Calculated properties

At the HISS+SOC level, the (100) surface of SnSi3 (space group Pmmn) (8.1 Å film, hydrogen-capped) shows an E_vac − E_VBM of 5.30 eV. According to DFT-LDA, a (100)-oriented tetragonal SrTe3 surface (space group P-421m, #113) (11.6 Å thick layer) has an E_vac − E_VBM of 5.33 eV. At the HSE06 hybrid DFT level, a (110)-oriented tetragonal AlInSc2N4 surface (space group P4mm, #99) (8.9 Å thick layer) shows an E_vac − E_VBM of 4.39 eV. At the DFT-LDA level, a two-dimensional (2D) nanosheet of monoclinic CoAsO4 (space group C2/m, #12) (2 layers thick) shows an E_vac − E_VBM of 7.44 eV. According to HSE06+D3(BJ), a two-dimensional (2D) nanosheet of monoclinic Sn3V2S10 (space group C2/m, #12) (2 layers thick) (remark: doubtful: the cells may be in different spin or electronic states, so their differences needn't come from the stated change) has an E_vac − E_VBM of 6.67 eV. According to r2SCAN+D3(BJ)-ATM, Mg substituting for Sb (5-fold site) in a sheet of InSb2S4F (1 in 8) (remark: doubtful) has an E_vac − E_VBM of 5.93 eV. According to HSE06 hybrid DFT, a (010)-oriented orthorhombic Cd2MgSe3 surface (space group Imm2, #44) (12.8 Å thick layer) has an E_vac − E_VBM of 6.58 eV. At the HSE06+D3 level, a two-dimensional (2D) nanosheet of 4H-cadmium bromide (layer number N = 1) shows an E_vac − E_VBM of 8.10 eV. At the HSE06 hybrid DFT level, a two-dimensional (2D) nanosheet of trigonal MnMg2I6 (space group P-31m, #162) (2 layers thick) shows an E_vac − E_VBM of 6.74 eV. According to HSEsol, a (11-20)-oriented trigonal ScY2N3 surface (space group P-3m1, #164) (10.0 Å thick layer) has an E_vac − E_VBM of 3.53 eV. According to HSE06 hybrid DFT, a (11-20)-oriented rhombohedral Sn4MgTe5 surface (space group R-3m, #166) (4.4 Å thick layer) has an E_vac − E_VBM of 5.33 eV. According to TPSS, the (11-20) surface of Ba2SH2 (space group P-3m1) (8.9 Å film) has an E_vac − E_VBM of 3.87 eV. At the HSE06 hybrid DFT level, a (010)-oriented monoclinic Ga5PAs3Sb surface (space group Cm, #8) (8.1 Å thick layer) shows an E_vac − E_VBM of 5.34 eV. At the HSEsol level, a (100)-oriented orthorhombic RhSr2BaO5 surface (space group Immm, #71) (3.8 Å thick layer) (remark: doubtful: this k-mesh is coarse for a metal) shows an E_vac − E_VBM of 3.62 eV. According to HSE06 hybrid DFT, a (001) surface slab of MgAs2 (~8 Å thick, outermost As replaced by Bi) has an E_vac − E_VBM of 4.60 eV. According to HSE06 hybrid DFT, the (100) surface of MgTe (space group P42/mnm) (11.6 Å film) has an E_vac − E_VBM of 6.68 eV. At the r2SCAN meta-GGA level, the (101) facet of paratellurite (tellurium dioxide) (12.2 Å thick layer) shows an E_vac − E_VBM of 6.34 eV. According to r2SCAN+D3(BJ), a two-dimensional (2D) nanosheet of monoclinic Sb3AsSe6 (space group P21/m, #11) (layer number N = 1) has an E_vac − E_VBM of 5.20 eV. According to HSE06 hybrid DFT, a (110)-oriented orthorhombic TlPS3 surface (space group Immm, #71) (10.2 Å thick layer) has an E_vac − E_VBM of 6.31 eV. At the rVV10 level, a two-dimensional (2D) nanosheet of trigonal PtLaI (space group P-3m1, #164) (2 layers thick) shows an E_vac − E_VBM of 5.38 eV. According to sX-LDA, a (001)-oriented monoclinic zirconium tetrafluoride surface (space group P21/c, #14) (3.8 Å thick layer) has an E_vac − E_VBM of 12.69 eV. At the HSE06 hybrid DFT level, a (11-20)-oriented rhombohedral MnSc2MgO6 surface (space group R-3, #148) (7.9 Å thick layer) shows an E_vac − E_VBM of 6.92 eV. At the revTPSS level, the (11-20) surface of MgPbSnSe3 (space group P3m1) (10.3 Å film) shows an E_vac − E_VBM of 4.54 eV. According to mTASK, a two-dimensional (2D) nanosheet of RhTeBr has an E_vac − E_VBM of 5.40 eV.